Calculated properties

BiSbTe<sub>2</sub>I<sub>2</sub> [Pm] by HSE06+D3 -> computed band gap 1.49 eV
Ti<sub>2</sub>Ag [I4/mmm] by MS-B86bl -> computed band gap 0.00 eV
WRu2Ni [P4/mmm], +2% uniaxial strain along [001] by HSE06 -> computed band gap 0.00 eV
Nb<sub>5</sub>Mo [Cmmm], -1.2% uniaxial strain along [010] by PBEsol -> computed band gap 0.00 eV